Simulation summary

Cu3AsSe4 [P-43m], at 0.5 GPa
functional: HSE06
volume: 21.4 Å³ per atom

GaCoZnSc [F-43m, no. 216]
functional: WC
volume: 14.2 Å³ per atom